{"compound": "a free-standing (111) film of 5 cation layers cut from non-polar orthorhombic (Pbcn) HfO2", "system": "indexed on a 4.9 × 5.7 × 5.2 Å cell, with 2 × (O replaced by 2 F) on each face per 48 Å² cell", "method": "r2SCAN+rVV10", "remark": "not checked against measurements", "effective coordination number in cation layer 1 from the surface, averaged over both faces": 5.4, "effective coordination number in cation layer 2 from the surface, averaged over both faces": 5.8, "effective coordination number in cation layer 3 from the surface, averaged over both faces": 5.9}
{"compound": "a free-standing (110) film of 8 cation layers cut from monoclinic (P21/c) Hf0.5Zr0.5O2", "system": "Hf and Zr in alternate planes, with 5 H2O taken up on each face per 38 Å² cell", "method": "r2SCAN+rVV10", "remark": "not checked against measurements; some molecules are loosely bound and turn easily; sensitive to the arrangement of H", "effective CN in cation plane 1, counted from the surface of higher vacuum energy": 6.7, "effective CN in cation plane 2, counted from the surface of higher vacuum energy": 6.8, "effective CN in cation plane 3, counted from the surface of higher vacuum energy": 6.7, "effective CN in cation plane 4, counted from the surface of higher vacuum energy": 6.7, "effective CN in cation plane 5, counted from the surface of higher vacuum energy": 6.8, "effective CN in cation plane 6, counted from the surface of higher vacuum energy": 6.7}